Calculated properties

Compound, Space group, Case, Theory, Remark, Result
ScAl, Pm-3m, "lithium diffusion by exchange with a vacancy, on Al's site, paired with a vacancy of Al", RPBE on r2SCAN geometries, "not checked against measurements; the whole cell distorts, so it may depend on the cell's size; an upper bound; activation energies built on it missed their lab check", 3D migration barrier 2.55 eV; energy of the highest solute–vacancy exchange transition state above the lowest-energy solute–vacancy pair 1.78 eV
ZrO₂, P4₂/nmc, "tetragonal structure, in tension along [100], other stresses relaxed", RPBE, past the first instability in r2SCAN, "σ_true (tension, ε = 2.5%) 3.91 GPa; σ_true (tension, ε = 5%) 6.98 GPa; σ_true (tension, ε = 6.2%) 7.95 GPa; σ_true (tension, ε = 7.5%) 8.65 GPa; σ_true (tension, ε = 8.1%) 8.80 GPa; σ_true (tension, ε = 8.8%) 8.69 GPa"
bare TiC(100) surface, -, "ordered monolayer of the phosphonic acid C12H27O3P (R-PO(OH)2 → RPO3H* + ½ H2, R = dodecyl)", BEEF-vdW on rev-vdW-DF2 geometries, "not checked against measurements; a small difference, which magnifies errors", grafting energy per additional molecule between grafting densities of 3.06 and 3.57 nm⁻² (negative = favourable) -2.6 eV; grafting energy per additional molecule between grafting densities of 3.57 and 4.29 nm⁻² (negative = favourable) -2.1 eV
clean Ir(111) surface, -, "C atom (in C10H9Co2O4; bonded to 2 C and 2 Co) of reacted dicobalt hexacarbonyl tert-butylacetylene (split into C10H9Co2O4 (on Ir), 2 × CO (on Ir) and H (on Ir)), coverage 0.63 per nm²", r2SCAN+rVV10, other products may be lower, shortest C–C bond length 1.41 Å; maximum bond distance r_max(C–C) 1.53 Å; r(C-Co) 1.98 Å; z − z(top heavy atom of the adsorbate-free surface) 2.7 Å
single Ni adatom on the Al(100) surface, -, -, GGA-PBEsol, "the same calculation in r2SCAN+rVV10 missed its lab check on barriers; the adatom is metastable, as it's lower once it enters or rearranges the surface", "surface migration energy by the hopping mechanism, easiest direction 0.389 eV"
the aqueous cleavage of the Zr-O bond of Zr(OH)3-OZr(OH)3 (a cluster model of ZrO2) by oxalic acid, -, "3 further explicit waters, etchant at 1 mol/L, a path on which the metal first binds the new group", ωB97M-V/SMD//B3LYP-D4, "this method missed its lab check; the change with temperature is unreliable; the metal has fewer neighbors than in many solids, so may react far more easily than its film; the metal may hold too few waters; ωB97M-V's barriers on metals are below measured ones; forms with a further bridge, which can be much lower, were left out", Gibbs energy of activation at 80 °C taken as the largest increase from the reactants or any preceding minimum on or off the reaction path 51.6 kJ/mol; lg(k/s⁻¹) per bond from Eyring theory at 80 °C and c(etchant) = 1 mol/L 5.2
cleavage of CHNH₂* into CNH₂* + H* on a D0₂₃ ZrAl₃(110) slab terminated by Al, -, -, RPBE//rev-vdW-DF2, not checked against measurements, ΔEr (each adsorbed species calculated separately) 0.05 eV
protonolysis reaction WH₃Br₂(g) + H₂(g) → WH₄Br(g) + HBr(g), -, -, ωB97X-D3(BJ), -, entropy change of the reaction at 298 K and 1 bar 30.0 J/(mol K); change in zero-point energy on reaction 3.8 kJ/mol
isolated Ge adatom on O-terminated TiN(111) (a full O monolayer in place of the next N layer), -, -, transition-state theory on r2SCAN+rVV10, this method missed its lab check on barriers; an idealized termination, jump rate per path along the easiest diffusion direction at 25 °C 6.3e+07 s⁻¹; jump rate per path along the easiest diffusion direction at 100 °C 5.6e+08 s⁻¹; jump rate per path along the easiest diffusion direction at 250 °C 6.7e+09 s⁻¹; jump rate per path along the easiest diffusion direction at 400 °C 2.7e+10 s⁻¹
pristine α-Al₂O₃(0001), -, "reaction Al* + 3 HCl(g) + NMe3(g) → Al vacancy holding 3 H + AlCl3(NMe3)(g) at a top Al atom (originally bonded to 3 O), 1.37 nm² cell", ωB97M-V//r2SCAN+rVV10, not checked against measurements, overall reaction energy per atom removed -3.21 eV
the aqueous cleavage of the Si-O bond of Si(OSiH3)3-OSiH3 (a cluster model of SiO2) by HF with H3PO4, -, "3 further explicit waters, etchant at 1 mol/L, its parts already together, associative path", ωB97M-V/SMD//B3LYP-D4, this method missed its lab check, Gibbs free energy of association of the separated reactants into the reactant complex at 25 °C 41.0 kJ/mol; free energy of TS1 (Si–F formation with H transfer) relative to the isolated reactants at 25 °C 70.3 kJ/mol; free energy of intermediate 1 (adduct) at 25 °C with respect to the separated reactants 57.9 kJ/mol; Gibbs free energy of the second transition state (H transfer) relative to the separated reactants at 25 °C 59.2 kJ/mol; Gibbs energy ΔG of the 2nd intermediate (addition complex) relative to the infinitely separated reactants at 25 °C 54.0 kJ/mol; free energy of the third transition state (Si-O bond breaking) with respect to the isolated reactants at 25 °C 55.6 kJ/mol
monoclinic HfO₂, P2₁/c, "(Lu(Hf) + Ti(Hf)) complex, charge 0, spin 1/2, about C1 symmetry, nucleus: Hf with 7 O at 2.04 to 2.23 Å, 2.23 Å from the atom with the most spin", HSE, -, local spin population from Voronoi analysis -0.010 electrons; integrated p spin density inside the atomic PAW sphere -0.001 electrons; atomic d spin population ρd (PAW sphere) -0.010 electrons
SiH3N(CH3)2 adsorbed on Si-terminated tetragonal MoSi2(112) precovered with 3.6 (Cp) per nm², -, 1.65 nm² cell, rev-vdW-DF2, the search may have missed a lower arrangement of the layer, net atoms-in-molecules (AIM) charge of the adsorbate 0.00 e; ΔΦ_ads 0.06 eV; highest adsorbate normal-mode frequency (harmonic approximation) 3006 cm^-1
amorphous Ga-Zn oxide (Ga:Zn = 5:1), -, "O atom (bonded to 3 Ga; 2.43 Å from the defect) at interstitial H (charge +1; as a hydroxyl; nearest metals Ga at 2.4 Å, Ga at 2.4 Å, Ga at 2.8 Å, Ga at 3.0 Å and Ga at 3.1 Å)", r²SCAN, "not checked against measurements; a learned potential made the glass; without the cell's charged background, about 0.2 eV higher per unit of positive charge; with the core hole its sign may differ", O 1s XPS binding energy shift (initial-state approximation) referenced to the mean of all O sites in the defect-free film -0.11 eV; initial-state O 1s core-level binding energy shift relative to the same atom in the defect-free structure 0.19 eV
gas-phase protonolysis TS for SiCl₄ + CH₃SH → SiCl₃SCH₃ + HCl, -, singlet path, ωB97X-D3(BJ), -, forming H–Cl bond length 1.71 Å; Mayer bond order of the forming H-Cl bond 0.32
CoSi, P2₁3, "free-standing 0.76 nm thick (111) film, 12 atomic layers, unlike faces with the top one Co-terminated and cut 0.71 Å above the next Si layer, with 3 O atoms/nm² adsorbed in an ordered layer on the top face, 300 K, current along [10-1]", PBEsol on rescaled r2SCAN geometries, not checked against measurements; functionals differ widely on its moments; another spin state competes, ballistic conductance per unit width for a Fermi level shift of -0.2 eV 2.70 G₀/nm; ballistic conductance per unit width for a Fermi level shift of -0.1 eV 3.13 G₀/nm; ballistic conductance per unit width for a Fermi level shift of +0.1 eV 2.34 G₀/nm; ballistic conductance per unit width for a Fermi level shift of +0.2 eV 2.42 G₀/nm
"free-standing Hf₀.₅Zr₀.₅O₂ slab (parent phase: antipolar orthorhombic Pbca, orientation: (100), cation layers: 6)", -, "indexed on a 10.0 × 5.2 × 5.1 Å cell, Hf and Zr in alternate planes, with 4 H2O taken up on each face per 27 Å² cell", r2SCAN+rVV10, this method missed its lab check; the bare film is only metastable, adsorption energy per H₂O relative to the bare film (negative if favorable) -1.338 eV
unsupported (101) nanosheet comprising 6 cationic layers of t-ZrO₂ (P42/nmc), -, "indexed on a 3.6 × 3.6 × 5.2 Å cell, bare, doped with 1 Y for Zr and 1 interstitial H per 45 Å² cell, dopants in the outermost cation layer", one-shot HSE06 on r2SCAN+rVV10 orbitals and geometries, the same calculation in r2SCAN+rVV10 missed its lab check; the doped film is only metastable with the dopants in the middle, E_seg(Y) relative to the slab's central layers (negative means segregation is preferred) -1.961 eV per Y
"F-substituted AlN(0001) (3.0 N per nm² → 3 F each, F/Al_top = 3/4)", -, "reaction N(surface) + 3 HF(g) → 3 F(surface) + NH3(g), 1.00 nm² cell", RPA@PBEsol//r2SCAN+rVV10, "not checked against measurements; a rebuilt layer, which a real surface needn't reach; the polar slab has an unscreened field", mean energy change of the reaction on going from zero to this coverage -4.36 eV
Ni₃Si, Pm-3m, "I trapped at a vacancy of Si, I next to 12 Ni, including the vacancy's formation, I taken from HI with release of H2, removed Si referred to the pure element", r2SCAN+rVV10 on rescaled r2SCAN geometries, not checked against measurements, energy of solution ΔE_sol (ZPE not included) 4.51 eV; energy of dissolution (r2SCAN ZPVE included) 4.54 eV
α-cristobalite SiO₂(101) with 4.9 Q3 silanols (single Si-OH) per nm², -, "reaction O-Mn(C5H5)* + H2O → O-Mn(OH)* + CpH (co-reactant's ligand exchange; following O-H* + MnCp2 → O-Mn(C5H5)* + CpH; the grafted Mn is bonded to one O and one OH of the surface), 1.63 nm² cell", transition-state theory on HSE06-D3(BJ)//r2SCAN+rVV10, r2SCAN+rVV10 missed its lab check on barriers; a lower path may exist; the products lie above the transition state; the reference surface isn't in its lowest form; the reference surface relaxed to a lower form, "log10 r (r in s⁻¹ per free site), from the gas phase at 1 Torr and 100 °C 2.5; log10 r (r in s⁻¹ per free site), from the gas phase at 1 Torr and 200 °C 2.3; log10 r (r in s⁻¹ per free site), from the gas phase at 1 Torr and 300 °C 2.2; log10 r (r in s⁻¹ per free site), from the gas phase at 1 Torr and 400 °C 2.2; common logarithm of the rate constant in s⁻¹ for the adsorbed reactant to cross the barrier at 100 °C 4.4; common logarithm of the rate constant in s⁻¹ for the adsorbed reactant to cross the barrier at 200 °C 6.1"
ordered In₀.₂₅Al₀.₇₅P, P-43m, "point defect Mg(Al), an ordered alloy, in the growth that favours it most, with chemical potentials relative to the elements of -1.25 eV for Mg and -1.31 eV for Al", r2SCAN with HSE06 band edges, not checked against measurements, formation energy in the -1 charge state with the Fermi level at the valence band maximum 1.68 eV; formation energy with the Fermi level at midgap 0.48 eV
reaction H2* + F* → HF* + H* on Ru/Si-terminated CsCl-type RuSi(110) precovered with 15.4 F per nm², -, 0.97 nm² cell, optB88-vdW//rev-vdW-DF2, the same calculation in rev-vdW-DF2 missed its lab check on clean surfaces' barriers; the surface itself rearranges; the layer rearranges into a lower form than its reference; an adsorbed state may be short-lived; the layer has a lower arrangement that the search missed; the search may have missed a lower arrangement of the layer; may include a further rebuilding of the surface; the layer is metastable, "reaction barrier referenced to the separately adsorbed reactants 0.26 eV; reverse barrier height, Eb,rev, from products at infinite separation on the surface 0.94 eV"
N vacancy with added F near the Al₂SiO₅/GaN(0001) interface, -, "1.5 Å into the GaN from interface 1, the Ga face, (0001), of GaN against Al2SiO5", HSE, one site in one model; the defect moves or rebonds away from this site; includes a wider rearrangement of the stack; not checked against measurements, "F dissociation energy to an interstitial site 5.1 Å into GaN, EF at EV of GaN (positive if bound) 2.62 eV; binding energy of F (positive for bound) referenced to the F interstitial 5.1 Å deep in GaN, EF at midgap of GaN 2.62 eV"
clean Ru(0001) surface, -, "band of the Si-H stretch of SiH bonded to three Ru (one mode per cell) at the reacting site after the step SiH3(NiPr2) → SiH3* + NiPr2*, 1.0 nm² cell", rev-vdW-DF2, not checked against measurements; the product may have lower forms, IR intensity per cell with the field normal to the surface 22 km/mol
otherwise hydrogen-terminated Si(110) surface, -, "loss peak (mostly the Si-H stretch of SiH bonded to three Si) in the infrared difference spectrum (after less before, reacting groups only, field normal to the surface, 20 cm-1 line width) of the step BCl3(g) → BCl2* + Cl* (at two bonded surface atoms (bare Si and bare Si)), 1.3 nm² cell", r2SCAN+rVV10, the product may have lower forms, harmonic frequency ω 2145 cm^-1
"TiSi₂(131) surface step SiHI₂(ad) → SiI₂(ad) + H(ad) (Strukturbericht C54, Si/Ti-terminated, cell edges a < b < c)", -, -, harmonic transition-state theory on RPBE//rev-vdW-DF2, "a lower path, on which other bonds change too, may exist", log10 of the rate constant of the forward reaction in s⁻¹ at 200 °C 2.8; log10 of the rate constant of the forward reaction in s⁻¹ at 300 °C 4.6; log10 of the rate constant of the forward reaction in s⁻¹ at 400 °C 6.0; base-10 logarithm of the per-site reverse rate constant in s⁻¹ at 300 °C and unit coverages 7.6
amorphous In-Ga-Zn-O (In:Ga:Zn = 3:2:1), -, "O atom (bonded to 3 In and 1 Ga at 1.85 to 2.41 Å), defect-free, quenched sample 4", r2SCAN with semicore states, such values missed their lab check; a learned potential made the glass, ¹⁷O C_Q 2.53 MHz
"initially bare diamond(100), with symmetric dimers (2×1), after adsorbing 4.0 HCl per nm²", -, "removal of one surface atom as CCl(g), 1.01 nm² cell", rev-vdW-DF2//r2SCAN+rVV10, not checked against measurements; an upper bound; its electronic state is in doubt; r2SCAN+rVV10's magnetism here may be an artefact, "removal energy at the easiest site found, with any ligands taken from the surface 8.94 eV"
gaseous Mo(MeCp)2, -, name: bis(methylcyclopentadienyl)molybdenum, G0W0@ωB97X-D3(BJ)//ωB97X-D3(BJ), not checked against measurements, "binding energy of occupied level 7, counted from the highest, with levels of like energy grouped 9.3 eV; binding energy of occupied level 8, counted from the highest, with levels of like energy grouped 9.5 eV; binding energy of occupied level 9, counted from the highest, with levels of like energy grouped 9.7 eV; binding energy of occupied level 10, counted from the highest, with levels of like energy grouped 11.9 eV; binding energy of occupied level 11, counted from the highest, with levels of like energy grouped 12.3 eV; binding energy of occupied level 12, counted from the highest, with levels of like energy grouped 12.6 eV"
InMe3 adsorbed on bare 4H-SiC(11-20), -, "coverage 0.93 per nm², intact", r2SCAN+rVV10, "partly dissociated, with a bond stretched by over 18%; at best metastable, as a reacted form is lower in r2SCAN+rVV10", shortest bond from adsorbate In to surface C 2.10 Å; shortest bond from adsorbate C to surface Si 1.91 Å; largest-magnitude change in In-C bond length on adsorption (signed) 0.520 Å; largest-magnitude change in C-H bond length on adsorption (signed) 0.013 Å
(001)-oriented polar orthorhombic Hf₀.₅Zr₀.₅O₂ (space group Pca2_1) between short-circuited nitrogen-terminated TiN(111) electrodes, -, "8 cation planes thick, ordered alloy, rock-salt TiN strained to fit the film, abrupt single-domain model, polarization counted from cubic fluorite, with 1/2 O added for each outermost cation at its top interface, at the bottom electrode", LDA on r2SCAN+rVV10 geometries, the same calculation in r2SCAN+rVV10 missed its lab check; an electrode reconstructed; includes any change in the interface's bonding, Φn(P away from electrode) − Φn(P toward electrode) -2.00 eV